zinc-blende GaAs [F-43m], vacancy–Se defect pair (Vac(As)–Se(As)), spin magnetic moments of 0 and 1 μB in charge states 0 and -1, respectively
functional: DD-r2SCAN
remark: one charge is never the lowest (negative U); the same atoms are lower as another defect; it has rearranged away from the named sites; one vibration describes it poorly; such values missed their lab check
energy of the effective phonon mode at charge 0, 1D configuration coordinate for the 0/-1 transition: 11 meV
Huang–Rhys factor on the q = -1 potential energy surface, starting from the q = 0 structure: 87
energy of the effective phonon mode at charge -1, 1D configuration coordinate for the 0/-1 transition: 10 meV